AM05 gives Ti2PdCu [P4/mmm] an electronic DOS in a window of about ±0.2 eV centered on the Fermi energy of 1.337 states/eV per atom and a mean carrier speed at the Fermi energy of 2.563 10⁵ m/s.
HSE gives γ-MoC an electronic DOS in a window of about ±0.2 eV centered on the Fermi energy of 0.155 states/eV per atom and a mean carrier speed at the Fermi energy of 6.369 10⁵ m/s.
LDA predicts that Sr₂ZnSi₃ [Cm] (on the lattice of Sr2ZnAl3) (remark: doubtful: a control may not isolate what it is meant to, or may not be quite as described) has an electronic DOS in a window of about ±0.2 eV centered on the Fermi energy of 0.455 states/eV per atom.
rSCAN predicts that Y₂MgAl [P4/mmm] (on the lattice of Y2ZnAl) has an electronic DOS in a window of about ±0.2 eV centered on the Fermi energy of 0.553 states/eV per atom and a mean carrier speed at the Fermi energy of 3.363 10⁵ m/s.
HSE gives YCuP [P-62m] an electronic DOS in a window of about ±0.2 eV centered on the Fermi energy of 0.720 states/eV per atom.
r²SCAN gives AuPdAgIn [Pmmm] an electronic DOS in a window of about ±0.2 eV centered on the Fermi energy of 0.372 states/eV per atom and a mean carrier speed at the Fermi energy of 8.133 10⁵ m/s.
vdW-DF2 gives LaSn₂ [P-3m1] (on the lattice of SrSn2) an electronic DOS in a window of about ±0.2 eV centered on the Fermi energy of 1.250 states/eV per atom and a mean carrier speed at the Fermi energy of 4.017 10⁵ m/s.
HSE gives Ni₅Al₃ [Im-3m] an electronic DOS in a window of about ±0.2 eV centered on the Fermi energy of 0.319 states/eV per atom.
r2SCAN+rVV10 predicts that NbCuCo4 [F-43m] has an electronic DOS in a window of about ±0.2 eV centered on the Fermi energy of 1.043 states/eV per atom, a spin polarisation near the Fermi level of -53.97 % and a maximum local spin moment of 1.676 Bohr magnetons.
HSE gives Mo₂CSi [Imm2] (remark: doubtful: the cells may differ in a second way, such as a distortion that only some of them made, so their differences needn't come from the stated change) an electronic DOS in a window of about ±0.2 eV centered on the Fermi energy of 0.427 states/eV per atom and a mean carrier speed at the Fermi energy of 4.869 10⁵ m/s.
LDA predicts that ordered Hf₀.₅Ti₁.₅MoPt [I4mm] has an electronic DOS in a window of about ±0.2 eV centered on the Fermi energy of 0.671 states/eV per atom.
r²SCAN gives In₂Sb [P6₃/mmc] (on the lattice of In2Bi) (remark: doubtful) an electronic DOS in a window of about ±0.2 eV centered on the Fermi energy of 0.366 states/eV per atom.
r2SCAN+rVV10 gives Pt₃Cu [I4/mmm] an electronic DOS in a window of about ±0.2 eV centered on the Fermi energy of 1.182 states/eV per atom and a mean carrier speed at the Fermi energy of 2.737 10⁵ m/s.
MS0 gives TaRuNiCu [Pmmm] an electronic DOS in a window of about ±0.2 eV centered on the Fermi energy of 0.266 states/eV per atom and a mean carrier speed at the Fermi energy of 3.679 10⁵ m/s.
r²SCAN predicts that Fe₂Pt₃ [I4/mmm] has an electronic DOS in a window of about ±0.2 eV centered on the Fermi energy of 0.612 states/eV per atom, a spin polarisation near the Fermi level of -49.31 % and a maximum local spin moment of 3.322 Bohr magnetons.
LDA (VWN) predicts that WPdNi [Cmcm] has an electronic DOS in a window of about ±0.2 eV centered on the Fermi energy of 0.671 states/eV per atom.